Crystal & Space group & Case & Theory & Remark & Result \\
\hline
Ru & P6$_{3}$/mmc & cleavage along a (0001) plane doped with Co at Ru sites, 3.95 Co atoms/nm² (1 per 4 primitive in-plane cells), charge-neutral supercell, cleavage plane between atomic layers 2.13 Å apart, Co in the crystal prior to cleavage & DFT (r2SCAN) & - & q$_{Bader}$(Co) 0.16 e; nearest Co–Ru separation 2.608 Å; local magnetic moment on Co 1.39 Bohr magnetons; expansion perpendicular to the sheet -0.11 Å \\
NTi & Fm$\bar{3}$m & type-B close-packed step edge with a triangular microfacet on the Ti-terminated (111) face, (221) vicinal surface, unreconstructed, single-layer step, terrace 8.6 Å, lowest-energy edge termination in PBEsol at midway chemical potentials, lowest-coordinated atom Ti with 3 neighbours, nonstoichiometric with +0.67 N per period w.r.t. bulk and terraces & r2SCAN+rVV10 on rescaled PBEsol geometries & this method missed its lab check; run without spin, though a magnetic state lies lower; the unreconstructed terrace may be unstable against steps & formation energy per step period at the center of the chemical potential range bounded by the pure elements -636 meV; ledge energy per unit length at the centre of the chemical potential window set by the pure elements -212.6 meV/Å; formation energy per step period at the chemical potential of elemental titanium 727 meV; formation energy per step period at the chemical potential of elemental nitrogen -2000 meV \\